DFT results

[r2SCAN] Bi1 F2 Sr2 [No. 139]: Fermi-level density of states = 0.14 per eV per atom
[r2SCAN+U] Na5U2Cl12 [P-1]: Fermi-level density of states = 0.57 per eV per atom
[r2SCAN] Ge4 Pt3 Ti1 Y2 [No. 115]: Fermi-level density of states = 0.36 per eV per atom
[r2SCAN] Ca3 Pt4 Zn7 [No. 12]: Fermi-level density of states = 0.39 per eV per atom